DFT results

At the DD-RSH-CAM level, Pt replacing Si in ZrSiO₄ (I4₁/amd) shows a zero-phonon energy for electron capture at a centre of charge 0 of 4.12 eV, a lattice relaxation energy for electron capture by the 0 charge state of 1.67 eV, a ⟨ħω⟩ (e⁻ capture, initial q = 0) of 74 meV, a S (Huang–Rhys, lower bound) for e⁻ capture at q = 0 of 22.5, a classical electron capture barrier ΔE_b (initial charge 0) of 0.90 eV and a luminescence band maximum for radiative capture of an electron by the defect with charge 0 of 2.45 eV.
At the ωB97M-V/C-PCM//B3LYP-D4 level, the aqueous cleavage of the Si-O bond of Si(OH)3-OSi(NH2)3 (a cluster model of silicon oxynitride) by H3PO4 (3 further explicit waters, etchant at 1 mol/L, associative path) (remark: this method missed its lab check; the change with temperature is unreliable) shows a log10 of the pseudo-first-order Eyring rate constant per bond in s⁻¹ at 80 °C and 1 mol/L etchant of 2.2 and a log10 of the pseudo-first-order Eyring rate constant per bond in s⁻¹ at 160 °C and 1 mol/L etchant of 3.7.
According to r²SCAN, the Pd adatom on Si-terminated MnP-type PdSi(100) (ideal cut) (remark: this method missed its lab check on pure metals' adatoms; its lowest form is Pd on Si's site plus Si adatom; a lower path may exist; a lower form of the defect may exist; may not be converged with the cell's size; another, rearranged cut of this plane is lower; this ideal face wouldn't be stable in equilibrium) has a migration barrier across [010] of 0.65 eV, an activation energy for diffusion perpendicular to [010] (formation + migration), stoichiometric crystal at 300 °C of 1.00 eV, a migration barrier across [010] relative to the lowest metastable state on the path of 0.45 eV and an E_saddle (⊥ [010], relative to the unreconstructed defect) of 0.45 eV.
At the HSE level, an Al–Al defect pair (Al_Si–Al_Si) in sinoite (Si₂N₂O) (charge 0, spin 1, about C1 symmetry, nucleus: Si with 1 O at 1.61 Å and 3 N at 1.71 to 1.73 Å, 1.73 Å from the atom with the most spin) shows an atomic spin population (Voronoi partitioning) of 0.003 electrons, a s-orbital spin population in the atom's PAW sphere of -0.003 electrons, an integrated p spin density inside the atomic PAW sphere of -0.008 electrons and an integrated d spin density inside the atomic PAW sphere of 0.006 electrons.
At the transition-state theory on RPBE with r2SCAN+rVV10's prefactor level, a Na adatom on Ir(100) (remark: the same calculation in r2SCAN+rVV10 missed its lab check on barriers; only a scale, as the barrier is under 3 kT) shows a rate constant k_hop(250 °C) per path, easiest direction of 1.2e+11 s⁻¹ and a rate constant k_hop(400 °C) per path, easiest direction of 2.3e+11 s⁻¹.
At the GGA-PBEsol level, the band of the wag of PH2 bonded to Si (one mode per cell) at the reacting site after the step PH3(g) → PH2* + H* (at the two atoms of one dimer (bare Si and bare Si)) on clean Si0.75Ge0.25(001)-2×1 (2.4 nm² cell) (remark: not checked against measurements; the product may have lower forms) shows an IR intensity per cell with the field normal to the surface of 1.1 km/mol.
At the PBEsol ΔSCF on r2SCAN+rVV10 geometries level, a surface N atom (bonded to 4 Si; 1.9 Å below the adsorbate-free surface's top heavy atom; one of 3 alike) beside intact adsorbed HNMe2 on clean β-Si₃N₄(10-10) surface (coverage = 0.76/nm2) (remark: its lab check passed, but had no case like this; a bond of the surface opens) shows a BE(N 1s) relative to E_vac of the surface prior to adsorption (single-line experimental calibration) of 404.22 eV and a nitrogen 1s core-electron binding energy shift (ΔCEBE) from the same level in the substrate of 0.56 eV.
At the GGA-PBEsol level, the band of the C-C stretch of CH3 bonded to C (mixed with the C-C stretch of CH2 bonded to C and Si; one mode per cell) at the reacting site after the step O-H* + Si(nPr)(OMe)3 → O-Si(nPr)(OMe)2* + MeOH on (101)-oriented alpha-cristobalite SiO₂ with 4.9 Q3 Si-OH surface sites per nm² (supercell cross-section 1.6 nm²) (remark: not checked against measurements; the product may have lower forms; rough, from few k-points) shows a per-cell infrared absorption intensity summed over x and y in the surface plane of 12 km/mol.
According to r2SCAN with semicore states, an O atom (bonded to 4 Ga at 1.93 to 2.17 Å) in amorphous In-Ga oxide (In:Ga = 1:5) (defect-free, quenched sample 8) (remark: such values missed their lab check; a learned potential made the glass) has a ¹⁷O QCC (C_Q) of -2.85 MHz.
According to HSE, an O vacancy near the o-Hf₀.₅Zr₀.₅O₂(100)/a-Al₂O₃ interface (2.1 Å into orthorhombic Hf₀.₅Zr₀.₅O₂ from interface 2, site bonded to 1 Hf + 2 Zr) (remark: one site in one model) has a net spin magnetic moment in charge state +2 of 0.00 μ_B and a shortest distance between neighboring atoms across the vacancy, Hf-Zr, charge state +2 of 3.81 Å.
At the rev-vdW-DF2//r2SCAN+rVV10 level, the reaction H(surface) + HCl(g) → Cl(surface) + H2(g) on Ge(110), with one H on each top Ge atom, after replacing 2.2 H per nm² by Cl (1.36 nm² cell) (remark: r2SCAN+rVV10 missed its lab check on metals) shows a mean energy change of the reaction on going from zero to this coverage of -0.75 eV and an average reaction energy from 0.7 per nm² to this coverage of -0.73 eV.
According to B2GP-PLYP-D3(BJ)//ωB97X-D3(BJ), the gas-phase dissociative electron attachment e⁻ + TiCl3(hfac) → TiCl2(hfac)⁻ + Cl (hfac: hexafluoroacetylacetonato) (remark: not checked against measurements) has an E_th (thermochemical, 0 K) of 0.36 eV.
According to optB88-vdW//rev-vdW-DF2, the reaction Rh(MeCp)(chd)* → Rh(MeCp)* + chd* on Rh(111) precovered with 7.6 O per nm² (1.57 nm² cell, chd: 1,3-cyclohexadiene) (remark: the same calculation in rev-vdW-DF2 missed its lab check on clean surfaces' barriers; the layer has a lower arrangement that the search missed; the search may have missed a lower arrangement of the layer; DFT didn't follow the whole path; it binds differently on the clean surface; the clean surface's value is doubtful) has a transition-state destabilisation relative to the clean surface, both energies referenced to the gas (positive = less stable) of -0.34 eV.
According to HISS, near-interfacial V_O in an amorphous La₂O₃/SiO₂ bilayer, both layers amorphous (at a depth of 0.1 Å in amorphous SiO₂ from interface 2, with 2 La and 1 Si nearest neighbors) (remark: one site in one model; a nearby site is lower; a lower state of another sort isn't counted; includes a wider rearrangement of the stack; not converged with the cell's size; the same calculation in HSE06 missed its lab check) has an effective correlation energy U_eff at charge state +1 of -1.04 eV.
At the r2SCAN+rVV10 level, La-substituted polar orthorhombic ZrO₂ with La on 6.25% of cation sites and 1.56% of the O sites vacant to compensate it (uniform cation-plane-crossing switching path through Pbcm (oxygen crosses), (001) film, ε_biax = 0%, one quasirandom Zr₃₀La₂O₆₃ cell) shows a saddle-point volume per cation site of 33.91 Å3 and a computed E_g (at the transition state) of 3.8 eV.
According to HSE06-D3//r2SCAN+rVV10, Zr(NMe2)4 adsorbed on GaN(0001), with OH on three in four of the top Ga atoms and H2O on the rest (coverage 0.95 per nm², reacted: ZrC8H26N4 (with H2 from the surface, on O)) (remark: not checked against measurements; the slab has an unscreened polarization field; the surface is metastable, as it has a lower form; other products may be lower) has an adsorption energy of the reacted state relative to the gas-phase molecule (negative if exothermic) of -3.17 eV.
According to ωB97M-V//r2SCAN+rVV10, the ligand transfer F* + BCl3 → Cl* + BFCl2, which hands Cl to a top Sc atom (originally bonded to 5 F; already with 2 Cl in place of as many F) on ScF3(100) at its fivefold site (1.62 nm² cell) (remark: not checked against measurements; other bonds change too) has a net reaction energy including product desorption, relative to the separated reactants of -0.70 eV, a reaction energy to the adsorbed products, referenced to the separated reactants, excluding desorption of -2.03 eV and a product desorption energy of 1.33 eV.
At the r2SCAN-D4//ωB97X-D3(BJ) level, the product complex of the vapor-phase ligand redistribution InF₃ + In(CH₃)₃ → In(CH₃)F₂ + In(CH₃)₂F (calculated as a singlet) (remark: not checked against measurements) shows a H − H(separated reactants) at 298 K of -294.2 kJ mol⁻¹.
At the HSE level, an O vacancy holding one H (charge 0; as H on metal; the missing O was bonded to 1 Ga and 3 Zn; nearest metals Zn at 2.0 Å, Zn at 2.0 Å, Ga at 2.0 Å, Zn at 2.1 Å and Zn at 3.6 Å) in amorphous Ga-Zn oxide (Ga:Zn = 1:1) (remark: not checked against measurements; a learned potential made the glass) shows an energy relative to the average of the two neighboring charge states (positive if this form is never stable) of 1.57 eV.
At the r²SCAN level, In2O3 (Ia-3) with Se on 6.25% of the In sites (1.9×10²¹ cm⁻³) (periodic array of neutral dopants, site beside 6 O, at the undoped r2SCAN lattice, site symmetry 1, no spin-orbit coupling) (remark: not checked against measurements; another form is close in energy, and other methods may prefer it) shows a ΔE on doping of the lowest split VBM level of -0.233 eV, a spectral weight of the lowest sublevel of the split valence band edge of 11 %, a ΔE on doping of the 2nd-lowest split VBM level of 0.002 eV and a Bloch spectral weight of the second level of the split VBM in order of increasing energy of 46 %.
According to HSE, C on O's site next to Si on Hf's site in HfO2 (Pca21) (charge +1, spin 1/2, on the O site with 4 Hf at a mean 2.18 Å, about C1 symmetry, nucleus: Si with 3 O at 1.66 to 1.68 Å and 1 C at 1.85 Å, part of the defect, 1.85 Å from the atom with the most spin) (remark: the electron may be partly the host's own; the isotropic part lacks core polarization) has a ²⁹Si Fermi contact term of 36.4 MHz and an anisotropic ²⁹Si hyperfine constant b (A∥ = a + 2b) of -2.86 MHz.
At the rev-vdW-DF2 with spin-orbit coupling level, an antiparallel bilayer of GaSe-type AlSe on PtSe2 in AbC BaaB stacking (sites lettered from the bottom, anions in capitals, strained to a common lattice) (remark: not checked against measurements) shows a VBM relative to the vacuum level above (at 0.25 of the way from Γ to K) of -5.429 eV, a fraction of the VBM state localized on layer 1 from the bottom of 75 %, a fraction of the VBM state localized on layer 2 from the bottom of 25 %, a conduction-band minimum E_CBM at fractional position 0.48 along Γ→M, with the vacuum level above set to zero of -4.355 eV, a projected weight of the lowest-energy conduction band state on layer 1 from the bottom of 95 % and a projected weight of the lowest-energy conduction band state on layer 2 from the bottom of 5 %.
At the PBEsol ΔSCF on r2SCAN geometries level, an O atom (bonded to 3 Hf at 2.00 to 2.15 Å; 2.8 Å from the defect's centre; 3.1 Å into the amorphous HfO2 from the electrode's outer plane) at interstitial N (0.9 Å outside the electrode's outer plane) in a stack of Pt/a-HfO₂/Pt junction with (111)-oriented electrodes (remark: atoms' shifts narrowly missed their lab check; one small model of the interface; the stack has a lower, rebuilt form) shows an O 1s core-level shift relative to the same atom in the defect-free structure of -0.03 eV, a contribution of initial-state effects to the oxygen 1s XPS shift compared with the same atom without the defect of -0.21 eV and a final-state (screening) contribution to the O 1s binding energy shift relative to the same atom in the defect-free structure of 0.18 eV.
According to GGA-PBEsol, Al₂Se₂Te quintuple layer of α-In₂Se₃ type (Te-Al-Se-Al-Se from the top) (E(reversed) − E(polar, fourfold metal below), reversed form on its own relaxed lattice) (remark: not checked against measurements; the gap closes away from the polar form, so it's sensitive to the k-mesh) has a total energy minus that of the polar structure of 78.63 meV per 5-atom cell.